According to DFT-PBEsol, hexagonal Y₆CoBiSb [P-6] (+3% biaxial strain in the (10-10) plane) has a strain energy of 14.07 meV per atom and an average in-plane stress (tensile positive) of 2.773 GPa.
According to PET-OMat-S (machine-learned potential), monoclinic ScVTa₂O₈ [P2] (+1.5% biaxial strain in the (001) plane) has a strain energy of 4.742 meV per atom and an average in-plane stress (tensile positive) of 4.279 GPa.
According to PET-OMat-S (machine-learned potential), tetragonal NbRu₂Al₃ [P4/mmm] (+1.12% shear strain between [001] and [100]) has a strain energy of 0.603 meV per atom and a shearing stress of 1.192 GPa.
At the MACE-MPA-0 (machine-learned potential) level, MoRuCo [P63/mmc] (+2.25% uniaxial strain along [1-100]) shows a strain energy of 6.610 meV per atom and a uniaxial stress (tension positive) of 6.838 GPa.
According to MACE-MPA-0 (machine-learned potential), monoclinic Pb₂CdSnSe₂S₂ [Pm] (+0.8% biaxial strain in the (100) plane) has a strain energy of 0.507 meV per atom and an average in-plane stress (tensile positive) of 0.350 GPa.
At the mBEEF level, trigonal Sn₄Pb₂STe₅ [P3m1] (+3% uniaxial strain along [11-20]) shows a strain energy of -1.172 meV per atom and a uniaxial stress (tension positive) of 1.372 GPa.
According to MACE-MPA-0 (machine-learned potential), CuPTe3 [P42/mnm] (-2.25% biaxial strain in the (001) plane) has a strain energy of 1.978 meV per atom and an average in-plane stress (tensile positive) of -0.571 GPa.
At the optB88-vdW level, half-Heusler YNiBi [F-43m] (+2% biaxial strain in the (001) plane, other dimensions held) shows a strain energy of 11.65 meV per atom and an average in-plane stress (tensile positive) of 3.930 GPa.
At the DFT-r2SCAN level, PdSn3 [Cmce] (+2% biaxial strain in the (100) plane) (remark: doubtful) shows a strain energy of 8.314 meV per atom.
At the r2SCAN+D3(BJ) level, monoclinic ScTaS₄ [P2/m] (+0.8% biaxial strain in the (100) plane) shows a strain energy of 1.411 meV per atom and an average in-plane stress (tensile positive) of 1.328 GPa.
At the PET-MAD-S 1.6+D3(BJ) (machine-learned potential) level, rhombohedral ZrTiSnS₆ [R3] (+2% biaxial strain in the (0001) plane) shows a strain energy of 8.191 meV per atom and an average in-plane stress (tensile positive) of 3.005 GPa.
According to PET-MAD-S 1.6 (machine-learned potential), orthorhombic W₄ReMo₃Sn₄ [Amm2] (+0.75% biaxial strain in the (100) plane) has a strain energy of 1.352 meV per atom and an average in-plane stress (tensile positive) of 1.570 GPa.
According to MACE-MPA-0+D3(BJ) (machine-learned potential), trigonal CuAlF₆ [P-3] (-2.4% biaxial strain in the (0001) plane) has a strain energy of 2.660 meV per atom and an average in-plane stress (tensile positive) of -1.591 GPa.
At the DFT-r2SCAN level, monoclinic Sr₂MgO₂I₂ [C2/m] (+2% biaxial strain in the (001) plane, other dimensions held) shows a strain energy of 6.346 meV per atom and an average in-plane stress (tensile positive) of 2.035 GPa.
According to DFT-r2SCAN, monoclinic In₂PAs [Pm] (+1.5% biaxial strain in the (100) plane, other dimensions held) has a strain energy of 5.452 meV per atom and an average in-plane stress (tensile positive) of 2.121 GPa.
According to DFT-PBEsol, Mn2Ge [P63/mmc] (+2.25% biaxial strain in the (0001) plane, other dimensions held) has a strain energy of 15.53 meV per atom and an average in-plane stress (tensile positive) of 8.939 GPa.
According to DFT-r2SCAN, orthorhombic InGa₄P₃Sb₂ [Imm2] (-0.8% uniaxial strain along [001]) has a strain energy of 0.410 meV per atom and a uniaxial stress (tension positive) of -0.617 GPa.
At the PET-MAD-S 1.6 (machine-learned potential) level, orthorhombic indium antimonide (InSb) [Cmcm] (+1% biaxial strain in the (010) plane) (remark: doubtful) shows a strain energy of -0.248 meV per atom and an average in-plane stress (tensile positive) of -0.229 GPa.
At the DFT-PBEsol level, tetragonal Fe₅CoNi₂ [I4/mmm] (-2% biaxial strain in the (001) plane) (remark: doubtful) shows a strain energy of 8.849 meV per atom.
According to DFT-PBEsol, monoclinic lead zirconate (PbZrO₃) [P2₁/m] (-1.2% uniaxial strain along [010]) has a strain energy of 1.033 meV per atom and a uniaxial stress (tension positive) of -1.831 GPa.
According to OFR2, MgZrF6 [P4/mmm] (+0.8% biaxial strain in the (001) plane) has a strain energy of 1.239 meV per atom and an average in-plane stress (tensile positive) of 2.002 GPa.
According to PET-OMAD-S+D3(BJ) (machine-learned potential), C13H10N4Te5 [C2] (-1.5% biaxial strain in the (010) plane) (remark: doubtful: it relaxed to a cell whose proportions differ from the given one's by over 8%) has a strain energy of 0.826 meV per atom and an average in-plane stress (tensile positive) of -0.699 GPa.
According to PET-OMAD-S (machine-learned potential), L12 Pt₃Sn (-2% uniaxial strain along [111]) has a strain energy of 3.871 meV per atom and a uniaxial stress (tension positive) of -3.881 GPa.
At the LAK level, trigonal Sn₃SeTe₂ [P-3m1] (+1% uniaxial strain along [0001], other dimensions held) shows a strain energy of 0.610 meV per atom and a uniaxial stress (tension positive) of 0.608 GPa.
According to DFT (LDA), hexagonal diamond silicon (+2.25% shear strain between [11-20] and [0001]) has a strain energy of 1.514 meV per atom and a shearing stress of 1.100 GPa.
According to DFT-PBEsol, cotunnite-type cadmium fluoride (+3% biaxial strain in the (010) plane) has a strain energy of 9.143 meV per atom and an average in-plane stress (tensile positive) of 3.993 GPa.
According to DFT-PBEsol, rhombohedral Pb₃SnMgTe₅ [R3m] (-3% uniaxial strain along [11-20]) has a strain energy of 4.559 meV per atom and a uniaxial stress (tension positive) of -1.541 GPa.
According to DFT-r2SCAN, tetragonal Sr₂ZrPt₃Sb₄ [P-4m2] (+2.4% biaxial strain in the (001) plane, other dimensions held) (remark: doubtful) has a strain energy of 15.49 meV per atom.
At the SG4 level, Mo [Im-3m] (+2.4% uniaxial strain along [001], other dimensions held) (remark: doubtful) shows a strain energy of 13.10 meV per atom.
At the SevenNet-l3i5 (machine-learned potential) level, PbTi2SnO6 [Amm2] (-0.5% uniaxial strain along [100]) shows a strain energy of 0.101 meV per atom and a uniaxial stress (tension positive) of -0.461 GPa.
At the DFT-r2SCAN level, delafossite ScCuO₂ [R-3m] (+1.5% biaxial strain in the (11-20) plane) shows a strain energy of 5.688 meV per atom and an average in-plane stress (tensile positive) of 4.945 GPa.
At the HSE06+D3(BJ) level, laitakarite (Bi₄Se₃) (-2% biaxial strain in the (10-10) plane) shows a strain energy of 5.748 meV per atom and an average in-plane stress (tensile positive) of -1.663 GPa.